Simulation summary

Crystal & Space group & Case & Theory & Result \\
\hline
VIr$_{3}$(100) surface & I4/mmm, No. 139 & 9.5 Å film & DFT-PBEsol & mean distance to the nearest neighbour 2.583 Å; distance between the film's outermost nuclei 7.430 Å; shortest distance between two atoms 2.543 Å \\
ZrTiNbN$_{3}$(010) surface & Imm2, No. 44 & 8.8 Å film & DFT-r2SCAN & mean distance to the nearest neighbour 2.146 Å; distance between the film's outermost nuclei 6.939 Å; shortest distance between two atoms 2.100 Å \\
In$_{2}$S$_{3}$(0001) surface & R$\bar{3}$c, No. 167 & 11.7 Å film & DFT-PBEsol & mean distance to the nearest neighbour 2.556 Å; distance between the film's outermost nuclei 9.023 Å; shortest distance between two atoms 2.488 Å \\
La2O2Se & P-3m1 & (11-20) surface, 8.1 Å film & DFT-PBEsol & mean distance to the nearest neighbour 2.433 Å; distance between the film's outermost nuclei 6.370 Å; shortest distance between two atoms 2.263 Å \\
InAlAsSb(11$\bar{2}$0) surface & R3m, No. 160 & 3.9 Å film & DFT-PBE & mean distance to the nearest neighbour 2.553 Å; distance between the film's outermost nuclei 3.513 Å; shortest distance between two atoms 2.428 Å \\
WSSe & Cm & sheet, 2 layers & PBE+D3(BJ) & mean distance to the nearest neighbour 2.449 Å; height between the outermost atoms 9.686 Å; mean spacing of the layers 6.283 Å \\
In$_{2}$SeS & R3m, No. 160 & nanosheet, 3 layers & PBE+D3(BJ) & mean distance to the nearest neighbour 2.598 Å; height between the outermost atoms 21.62 Å; mean spacing of the layers 8.173 Å \\
PdTe2 & P-3m1 & (10-10) surface, 10.6 Å film & DFT-PBE & mean distance to the nearest neighbour 2.680 Å; distance between the film's outermost nuclei 9.288 Å; shortest distance between two atoms 2.677 Å \\
Ta & Im-3m & (111) surface, 16.3 Å film & DFT-PBE & mean distance to the nearest neighbour 2.782 Å; distance between the film's outermost nuclei 14.71 Å; shortest distance between two atoms 2.628 Å \\
SrCa3O4 & C2/m & (010) surface, 3.4 Å film & DFT-PBEsol & mean distance to the nearest neighbour 2.156 Å; distance between the film's outermost nuclei 2.417 Å; shortest distance between two atoms 2.133 Å \\
YInN$_{2}$(11$\bar{2}$0) surface & R$\bar{3}$m, No. 166 & 3.4 Å film & DFT-PBE & mean distance to the nearest neighbour 2.150 Å; distance between the film's outermost nuclei 1.595 Å; shortest distance between two atoms 2.138 Å \\
YN & - & thin (001)-oriented layer, about 12 Å thick, with La for the outermost Y & DFT (LDA) & mean distance to the nearest neighbour 2.356 Å; height between the outermost atoms 9.935 Å; distance from a replaced site to the nearest atom of the rest of the film 2.423 Å \\
RuCoNiGe$_{6}$(11$\bar{2}$0) surface & P3m1, No. 156 & 4.1 Å film & DFT-PBE & mean distance to the nearest neighbour 2.410 Å; distance between the film's outermost nuclei 2.058 Å; shortest distance between two atoms 2.360 Å \\
Hf$_{2}$TiCN$_{2}$(001) surface & I4/mmm, No. 139 & 6.9 Å film & DFT-PBE & mean distance to the nearest neighbour 2.184 Å; distance between the film's outermost nuclei 4.622 Å; shortest distance between two atoms 2.131 Å \\
tetragonal SrHfO3 & I4/mcm & (100) surface, 11.6 Å film & DFT-PBE & mean distance to the nearest neighbour 2.134 Å; distance between the film's outermost nuclei 10.63 Å; shortest distance between two atoms 1.946 Å \\
Ga3Se2S & - & sheet & DFT-PBEsol & mean distance to the nearest neighbour 2.405 Å; height between the outermost atoms 4.899 Å; lattice constant a 3.702 Å; lattice constant b 19.19 Å; mean distance from Ga to its 4 nearest neighbours 2.432 Å \\